AgRhS2 in R3m, element: Ag; r2SCAN+rVV10; lowest phonon frequency ω_min across Γ (acoustic modes excluded) and the cell-doubling q-points in vdW-inclusive r2SCAN: -14 1/cm
cubic Ba3 Cl3 P1 in No. 221; r2SCAN+rVV10; lowest phonon frequency ω_min across Γ (acoustic modes excluded) and the cell-doubling q-points in vdW-inclusive r2SCAN: 30 1/cm
AgScS2 in R3m, element: Ag; r2SCAN+rVV10; lowest phonon frequency ω_min across Γ (acoustic modes excluded) and the cell-doubling q-points in vdW-inclusive r2SCAN: 14 1/cm
tetragonal rubidium barium phosphide RbBaP in No. 113, element: Ba; r2SCAN+rVV10; lowest phonon frequency ω_min across Γ (acoustic modes excluded) and the cell-doubling q-points in vdW-inclusive r2SCAN: 20 1/cm